Calculated properties

At the DFT-PBEsol level, Pb<sub>5</sub>S<sub>4</sub>Se in I4/mmm (under 6 GPa pressure) shows a cell volume per atom of 24.0 Å³ per atom.
At the MACE-MPA-0 (machine-learned potential) level, Y<sub>2</sub>Sc<sub>2</sub>InN<sub>5</sub> in P1 (P1 atomic arrangement with 63% mixed pairs) shows a cell volume per atom of 13.1 Å³ per atom.
According to GFN1-xTB (tight binding), WMoS<sub>2</sub>Se<sub>2</sub> in Pm has a bulk modulus of 54 GPa.
At the DFT (r2SCAN) level, Ba<sub>3</sub>Ti<sub>2</sub>SnO<sub>9</sub> in Cmmm (under biaxial strain of -3% in the (001) plane) (remark: doubtful) shows an average electron effective mass of 1.71 m₀.
At the HSE06@PBE level, Sn<sub>8</sub>S<sub>3</sub>Se<sub>3</sub>Te<sub>2</sub> in Pm (uniaxially strained by +3% along [100], zero transverse strain) shows a computed minimum direct band gap of 1.026 eV.
At the DFT (r2SCAN) level, Hf<sub>3</sub>TiN<sub>4</sub> in Cmmm (under biaxial strain of +1% in the (100) plane) shows a lattice parameter a of 6.251 angstrom, a unit-cell edge length b of 9.005 angstrom, a unit-cell edge length c of 3.190 angstrom, a crystal density of 11.82 g/cm³, a mean NN distance of 2.231 angstrom and a shortest Hf nearest-neighbour distance of 2.233 angstrom.
According to DFT-PBE, Pb<sub>3</sub>Ti<sub>2</sub>SnO<sub>9</sub> in Cm (-1% [001] uniaxial strain) has a cell volume per atom of 14.5 Å³ per atom.
At the DFT (r2SCAN) level, HfZrO4 in Pmmn (+1.5% biaxial strain in the (001) plane) (remark: doubtful) shows a hole effective mass m<sub>h</sub>* harmonically averaged over directions of 1.427 m₀.
According to DFT (r2SCAN), Ti3ZrO8 in P-4m2 has a computed E<sub>g</sub> of 2.79 eV.
At the rev-vdW-DF2 level, boron monoarsenide in P6<sub>3</sub>/mmc shows a crystal density of 3.892 g/cm³, a mean NN distance of 1.956 angstrom, a lattice parameter a of 3.388 angstrom, a unit-cell edge length c of 7.358 angstrom and an average As-site bond length (3 nearest neighbors) of 1.956 angstrom. Experiment gives BAs (F-43m) a density of 5.22 g/cm³.
According to WC, SnTiC<sub>2</sub> in R-3m has a density of states within about 0.2 eV of the Fermi energy of 0.213 states/eV per atom and a ⟨v<sub>F</sub>⟩ of 5.102 10⁵ m/s.
At the DFT-PBEsol level, Mg4NSbCl2 in I-4m2 shows a crystal density of 3.251 g/cm³, a mean NN distance of 2.400 angstrom, a lattice parameter a of 5.108 angstrom, a unit-cell edge length c of 11.90 angstrom and an average Sb-site bond length (6 nearest neighbors) of 2.758 angstrom.
According to DFT-PBE, W<sub>4</sub>MoCAs<sub>4</sub> in P3m1 has a density of states within about 0.2 eV of the Fermi energy of 0.494 states/eV per atom.
According to DFT-PBEsol, In3AlP3As in Aem2 has a cell volume per atom of 24.7 Å³ per atom.
According to PET-OMat-S (machine-learned potential), Zr<sub>3</sub>P<sub>2</sub>S<sub>3</sub> in P-62m has an enthalpy of formation of -1.17 eV per atom.
At the PET-OMat-S (machine-learned potential) level, CdMg4O5 in I-4m2 shows a C<sub>44</sub> of 59.19 GPa, a ν<sub>VRH</sub> of 0.330, a longitudinal wave velocity of the polycrystalline aggregate of 6.703 km s⁻¹, a transverse sound velocity v<sub>t</sub> of the polycrystalline aggregate of 3.379 km s⁻¹ and a θ<sub>D</sub> from the mean sound velocity of 478.1 K.
According to GW (G₀W₀@PBE), Sc3In2AlN6 in P3m1 (+1.5% biaxial strain in the (0001) plane) has a computed minimum direct band gap of 2.417 eV.
At the DFT (r2SCAN) level, Fe<sub>3</sub>Pt<sub>2</sub> in P4/mmm (FM) (remark: doubtful: it includes the strain energy of another functional's geometry) shows an enthalpy of formation of -0.26 eV per atom.
At the DFT-PBEsol level, a sheet of Mo<sub>2</sub>SeTe<sub>3</sub> (uniaxial ΔL/L<sub>0</sub> = -0.5% along the in-plane direction orthogonal to a shortest lattice vector) shows a strain energy per atom of 0.315 meV atom⁻¹ and a uniaxial stress (tension positive) of -0.478 N/m.
According to PET-OMAD-S (machine-learned potential), In<sub>4</sub>PAs<sub>2</sub>Sb in I-42m has a frequency of the lowest Γ-point optical mode (negative values denote imaginary frequencies) of 49.93 cm⁻¹.
According to MS2, Ag2CoSnS4 in I-42m has a largest single-site spin moment (m<sub>max</sub>) of 2.296 μB.
At the DFT-PBEsol level, Pb3ZrTi2O9 in P4mm shows a cell volume per atom of 13.1 Å³ per atom.
At the LAK level, layered LiTiO<sub>2</sub> (+1.6% [1-100] uniaxial strain) shows a computed E<sub>g</sub> of 0.00 eV.
According to DFT-PBE, MnCoPd3Ni3 in P-4m2 (-2% biaxial strain in the (001) plane) has a lattice parameter a of 3.654 angstrom, a unit-cell edge length c of 7.700 angstrom, a crystal density of 9.841 g/cm³, a mean NN distance of 2.562 angstrom, a shortest Pd nearest-neighbour distance of 2.579 angstrom and a largest Pd–ligand distance in the first coordination shell of 2.769 angstrom.